YMg₃Pt₄Sb₄ (space group P4̄3m) by PBEsol → GH 38.80 GPa, modulus of elasticity (Hill average) 103.5 GPa, ω_max(Γ) of the simulation cell 242.2 cm⁻¹, Hill-averaged Poisson ratio 0.334, speed of sound (longitudinal, polycrystalline) 4.098 km/s, transverse sound velocity vt of the polycrystalline aggregate 2.047 km/s
In₂Al₂PAs₃ (space group P4̄m2) by PET-OMAD-S (machine-learned potential) → GH 30.44 GPa, modulus of elasticity (Hill average) 78.55 GPa, C11 110.3 GPa, C12 27.83 GPa, C13 49.09 GPa, C33 89.31 GPa
NaYIn₂I₆ (space group R3) by SevenNet-0 (machine-learned potential) → GH 4.24 GPa, modulus of elasticity (Hill average) 11.43 GPa, C11 19.65 GPa, C12 12.20 GPa, C13 9.19 GPa, C33 14.77 GPa
La₆MnZnN₂ (space group I4/mmm) by MACE-MPA-0 (machine-learned potential) → GH 23.93 GPa, modulus of elasticity (Hill average) 62.23 GPa, ω_max(Γ) of the simulation cell 284.1 cm⁻¹, Hill-averaged Poisson ratio 0.300, speed of sound (longitudinal, polycrystalline) 3.562 km/s, transverse sound velocity vt of the polycrystalline aggregate 1.904 km/s
ScAlTa₂O₈ (space group Imm2) by PET-OMat-S (machine-learned potential) → GH 97.45 GPa, modulus of elasticity (Hill average) 251.6 GPa, Hill-averaged Poisson ratio 0.291, speed of sound (longitudinal, polycrystalline) 6.952 km/s, transverse sound velocity vt of the polycrystalline aggregate 3.775 km/s, θD from the mean sound velocity 557.6 K
Ca₄BiTe₂Br (space group I4/mmm) by PBEsol+D3 → GH 25.30 GPa, modulus of elasticity (Hill average) 62.91 GPa, C11 101.3 GPa, C12 13.87 GPa, C13 13.18 GPa
ScSbO₄ (space group Cmmm) by PET-OMAD-S (machine-learned potential) → GH 77.67 GPa, modulus of elasticity (Hill average) 203.2 GPa, Hill-averaged Poisson ratio 0.308, speed of sound (longitudinal, polycrystalline) 7.229 km/s, transverse sound velocity vt of the polycrystalline aggregate 3.805 km/s, θD from the mean sound velocity 554.8 K
LaPdSb (space group F4̄3m) by PET-OMat-S (machine-learned potential) → GH 35.26 GPa, modulus of elasticity (Hill average) 91.46 GPa, C11 134.3 GPa, C12 45.47 GPa, C44 30.21 GPa, Hill-averaged Poisson ratio 0.297
BaLaCu₂Bi₂ (space group P3̄m1) by SevenNet-0 (machine-learned potential) → GH 15.20 GPa, modulus of elasticity (Hill average) 41.04 GPa, C11 82.05 GPa, C12 47.72 GPa, C13 32.95 GPa, C33 46.15 GPa
K3BiF6 (space group R3) by vdW-DF-cx → GH 10.68 GPa, modulus of elasticity (Hill average) 28.99 GPa, C11 60.35 GPa, C12 36.30 GPa, C13 25.67 GPa, C33 32.51 GPa
Rb₂ZrClI₃Br₂ (space group Cm) by PBEsol → GH 4.76 GPa, modulus of elasticity (Hill average) 12.27 GPa, ω_max(Γ) of the simulation cell 297.5 cm⁻¹, Hill-averaged Poisson ratio 0.291, speed of sound (longitudinal, polycrystalline) 1.967 km/s, transverse sound velocity vt of the polycrystalline aggregate 1.069 km/s
LuRhH₆ (space group R3̄m) by PET-OMat-S (machine-learned potential) → GH 40.05 GPa, modulus of elasticity (Hill average) 102.1 GPa, C11 181.6 GPa, C12 47.77 GPa, C13 26.60 GPa, C33 127.9 GPa
Sr₂CaB₂O₆ (space group C2/m) by PBEsol → GH 41.38 GPa, modulus of elasticity (Hill average) 108.8 GPa, ω_max(Γ) of the simulation cell 1252 cm⁻¹, Hill-averaged Poisson ratio 0.314, speed of sound (longitudinal, polycrystalline) 6.126 km/s, transverse sound velocity vt of the polycrystalline aggregate 3.188 km/s
B₂Al₅As₄Sb₃ (space group R3m) by MACE-MPA-0 (machine-learned potential) → GH 28.56 GPa, modulus of elasticity (Hill average) 75.87 GPa, C11 110.0 GPa, C12 52.42 GPa, C13 50.04 GPa, C33 140.4 GPa
V4Rh4Zn3In (space group I4mm) by PET-MAD-S 1.6 (machine-learned potential) (remark: doubtful: the cell is unstable against strain in DFT) → GH 58.11 GPa, modulus of elasticity (Hill average) 151.3 GPa, Hill-averaged Poisson ratio 0.302, speed of sound (longitudinal, polycrystalline) 4.763 km/s, transverse sound velocity vt of the polycrystalline aggregate 2.539 km/s, θD from the mean sound velocity 348.6 K
Sc₄Al₃N₇ (space group R3̄m) by PET-OMat-S (machine-learned potential) → GH 152.7 GPa, modulus of elasticity (Hill average) 371.0 GPa, C11 438.5 GPa, C12 132.0 GPa, C13 78.33 GPa, C33 497.1 GPa
W₂Ru₂CN (space group Pm) by PET-OMat-S (machine-learned potential) → GH 134.8 GPa, modulus of elasticity (Hill average) 351.5 GPa, Hill-averaged Poisson ratio 0.303, speed of sound (longitudinal, polycrystalline) 5.836 km/s, transverse sound velocity vt of the polycrystalline aggregate 3.100 km/s, θD from the mean sound velocity 453.6 K
Sr2Li2MgO2Se2 (space group I4/mmm) by MACE-MPA-0+D3(BJ) (machine-learned potential) → GH 51.79 GPa, modulus of elasticity (Hill average) 123.0 GPa, C11 156.2 GPa, C12 51.61 GPa, C13 30.24 GPa, C33 85.68 GPa
TiWSi₂O₈ (space group Imm2) by PBEsol (remark: doubtful) → GH 115.8 GPa, modulus of elasticity (Hill average) 302.4 GPa, ω_max(Γ) of the simulation cell 864.5 cm⁻¹, Hill-averaged Poisson ratio 0.306, speed of sound (longitudinal, polycrystalline) 8.179 km/s, transverse sound velocity vt of the polycrystalline aggregate 4.325 km/s
Ag₂CdGeSe₂S₂ (space group C2) by PET-MAD-S 1.6+D3(BJ) (machine-learned potential) → GH 12.80 GPa, modulus of elasticity (Hill average) 35.49 GPa, ω_max(Γ) of the simulation cell 359.3 cm⁻¹, enthalpy of mixing ΔH_mix from the I4̄2m end members Ag₂CdGeS₄ and Ag₂CdGeSe₄ -0.459 meV/atom, Hill-averaged Poisson ratio 0.387, speed of sound (longitudinal, polycrystalline) 3.591 km/s
CdHgZn₂S₄ (space group R3m) by PET-MAD-S 1.6+D3(BJ) (machine-learned potential) → GH 20.05 GPa, modulus of elasticity (Hill average) 54.67 GPa, C11 94.70 GPa, C12 50.32 GPa, C13 46.88 GPa, C33 124.8 GPa
Pb₃Hf₂SnO₉ (space group P3m1) by MACE-MPA-0 (machine-learned potential) → GH 64.75 GPa, modulus of elasticity (Hill average) 166.7 GPa, C11 240.0 GPa, C12 93.91 GPa, C13 76.58 GPa, C33 205.7 GPa
Cu₂Bi₂O₂SSe (space group P4mm) by MACE-MPA-0+D3(BJ) (machine-learned potential) → GH 34.14 GPa, modulus of elasticity (Hill average) 91.12 GPa, C11 155.9 GPa, C12 75.92 GPa, C13 67.65 GPa, C33 109.3 GPa
ZnCdAl₃GaO₈ (space group P1̄) by MACE-MPA-0 (machine-learned potential) → GH 80.20 GPa, modulus of elasticity (Hill average) 209.9 GPa, ω_max(Γ) of the simulation cell 696.8 cm⁻¹, enthalpy of mixing ΔH_mix from the C2/m end members ZnCdGa₄O₈ and ZnCdAl₄O₈ 6.480 meV/atom, Hill-averaged Poisson ratio 0.308, speed of sound (longitudinal, polycrystalline) 7.533 km/s